| Formula | Space group | Case | Method | Remark | Result |
|---|---|---|---|---|---|
| hydroxylated α-Al2O3(0001), with 15.3 bridging OH per nm² | - | etch step *Al + *OH + HF(g) + H2O(g) → *Al-F + H2O(g) + H2O(g) (HF turning OH into H2O, with H2O as the proton's relay), 1.37 nm² cell | transition-state theory on HSE06-D3(BJ)//r²SCAN+rVV10 | not checked against measurements; a lower path may exist; a surface atom is also pulled from its site; the products lie above the transition state | log10 of the rate coefficient in s⁻¹ for crossing the activation barrier from the adsorbed state, 25 °C -17.1; log10 of the rate coefficient in s⁻¹ for crossing the activation barrier from the adsorbed state, 250 °C -4.6; log10 of the rate coefficient in s⁻¹ for crossing the activation barrier from the adsorbed state, 600 °C 2.0 |
| In-Zn-O in the amorphous phase (In:Zn at. ratio 1:2) | - | O atom (of a hydroxyl; neighbours Zn at 1.97 Å (which has 4 O), Zn at 2.02 Å (4 O), Zn at 2.14 Å (4 O); H at 0.969 Å; 0.97 Å from the defect) at interstitial H (charge -1; as a hydroxyl; nearest metals Zn at 2.5 Å, Zn at 2.6 Å, Zn at 2.7 Å, Zn at 2.8 Å and Zn at 2.9 Å) | r²SCAN ΔSCF | a learned potential made the glass; it may ionize in a larger cell; metals trap two of the electrons, and in HSE06 such forms are almost never as stable as charge +1; includes a lasting rearrangement of the glass; without the cell's charged background, about 0.2 eV higher per unit of positive charge | O 1s core-level binding energy shift relative to the O average in the defect-free film 1.72 eV |
| In-Ga-O in the amorphous phase (In:Ga at. ratio 1:5) | - | Ga atom (bonded to 4 O; 3.88 Å from the defect) at an O vacancy (charge +2; the missing O was bonded to 3 Ga; nearest metals Ga at 2.1 Å, Ga at 2.3 Å, Ga at 2.7 Å, Ga at 2.7 Å and Ga at 3.8 Å) | LAK on r²SCAN geometries | such values missed their lab check; a learned potential made the glass | ⁷¹Ga quadrupolar coupling constant C_Q 17.8 MHz |
| c-Si | - | tellurium–gold complex (Te_{Si}–Au_{Si}), charge +1, spin 1, about C3v symmetry, nucleus: Te with 3 Si at 2.57 Å and 1 Au at 2.74 Å, part of the defect, 2.74 Å from the atom with the most spin | HSE | the ground state is unsure; the isotropic part lacks core polarization; in a test radical the isotropic part was over 25% off the all-electron value | ¹²⁵Te principal hyperfine coupling of smallest magnitude 69.7 MHz; ¹²⁵Te Ayy (principal hyperfine value intermediate in magnitude) 69.7 MHz; ¹²⁵Te Azz (principal hyperfine value of largest magnitude) 82.5 MHz |
| Ge(111), with one H on each top Ge atom, after adsorbing 2.4 HCl per nm² | - | removal of one surface atom as GeH3(g), 1.25 nm² cell | RPBE//r²SCAN+rVV10 | not checked against measurements; a rebuilt layer, which a real surface needn't reach; an upper bound | removal energy at the easiest site found, with any ligands taken from the surface 2.30 eV |
| GaAs (001) (clean, c(4x4) alpha phase) | - | reaction H2S(g) → SH* + H* (dissociative adsorption; SH goes to the Ga atom and H to the As atom) at the two atoms of one dimer (bare Ga and bare As), central member of a block of dimers, supercell area 1.28 nm² | RPBE//r²SCAN+rVV10 | not checked against measurements | adsorption energy before reaction (negative if bound) -0.20 eV; product energy referenced to the separated reactants -0.27 eV |
| Nb4N3 | #139 | Mg in solid solution, element-rich limits at μi = μi(pure element) or where a vacancy formation energy reaches zero, other compounds neglected | PBEsol on r²SCAN geometries | not checked against measurements | Nb-rich equilibrium activation enthalpy of interstitial diffusion, with its most stable site as the zero of energy 8.95 eV; N-rich equilibrium activation enthalpy of interstitial diffusion, with its most stable site as the zero of energy 10.99 eV |
| Cu3Al | Pmmn | free-standing 0.39 nm thick (010) film, with the a axis shorter than b, 3 atomic layers, both faces Al/Cu-terminated, 300 K, current along [001] | r²SCAN | not checked against measurements | ballistic conductance per unit width 4.12 G₀/nm; area-normalized ballistic conductance 0.828 ×10¹⁵ S/m²; ballistic conductance per unit area normalised by its bulk value 0.878; electrical conductivity normalized to the bulk value for the same constant relaxation time 0.717 |
| interstitial O2 molecule in a-InZnO with In:Zn = 1:1 | - | averaged over sites bordering voids, Fermi level at the bottom of the conduction band, O2 gas as reference | r²SCAN | a learned potential made the glass; not checked against measurements, and a related check on crystals missed; without dispersion | formation energy of the defect in the 0 charge state 0.86 eV |
| TaSi2 | P6222 | free-standing 1 nm diameter [0001] nanowire, 36 atoms per repeat, as Ta12Si24, 300 K, current along the wire, by projection on atomic spheres | r²SCAN | partly reconstructed from the ideal cut | fraction of the ballistic conductance carried by undercoordinated atoms 82.0 % |
| paratellurite (TeO2) | - | substitutional platinum impurity at the tellurium site (Pt_{Te}) | r²SCAN with HSE06 band edges | not converged with the cell's size; spin-orbit coupling matters here, and is left out; less sure for a partly filled d or f shell; the carriers may be the host's own; a charge may not be stable; the host's gap may be too narrow | trap level Et − Ev (2−/4−) 3.43 eV; trap depth Ec − Et (2−/4−) 0.74 eV |
| Nb atom dissolved interstitially in amorphous Ru80P20 | - | starting positions at the largest voids, after relaxation, mean over sites | r²SCAN | a learned potential made the glass | Bader partial charge of niobium at rest, not at the saddle point 1.37 e; QTAIM atomic volume of Nb at the equilibrium position 12.2 Å^3; m_Nb at the local minimum 0 μ_B; nearest-neighbour distance from Nb at its equilibrium position 2.54 Å |
| gas-phase reaction Zn(C2H5)(OH) + H2O → Zn(OH)2 + C2H6 | - | - | PW6B95-D3(BJ)//ωB97X-D3(BJ) | - | ΔHr(T = 298 K) -52.2 kJ/mol |
| 3-layer stack of α-In2Se3 (fourfold side down) in AbBcA CaAbC BcCaB stacking | - | stacking written from the bottom layer up, anion sites capitalized | rev-vdW-DF2 with spin-orbit coupling | not checked against measurements; rough, as the gap is nearly or fully closed | average electrostatic potential at the atoms of layer 2 relative to those of layer 1 (layers numbered from the bottom) -636.3 mV; average electrostatic potential at the atoms of layer 3 relative to those of layer 2 (layers numbered from the bottom) -586.5 mV |
| amorphous SiOₓ with x = 1.5 (modelled as Si44O66) | - | reaction Si-Si + HCl → Si-Cl + H-Si of one molecule with one Si-Si bond, lowest found in a search over such bonds | r²SCAN+rVV10 | barely checked against measurements; the glass is a bond-switching model; probably about 0.2 eV too low, to judge by coupled cluster on molecules | transition-state energy relative to the gas-phase molecule and pristine glass 0.70 eV |
| ligand-exchange pathway from GeH4 + BCl3 to GeH3Cl + BHCl2 in the gas phase | - | - | transition-state theory with Eckart tunneling on CCSD(T)//ωB97X-D3(BJ) | not checked against measurements; its basis overbinds saddles with such heavy atoms, so the barrier is probably too low | common logarithm of the high-pressure limiting rate coefficient in cm³ molecule⁻¹ s⁻¹ at 100 °C -28.9; common logarithm of the high-pressure limiting rate coefficient in cm³ molecule⁻¹ s⁻¹ at 200 °C -25.5; common logarithm of the high-pressure limiting rate coefficient in cm³ molecule⁻¹ s⁻¹ at 300 °C -23.2; common logarithm of the high-pressure limiting rate coefficient in cm³ molecule⁻¹ s⁻¹ at 400 °C -21.6 |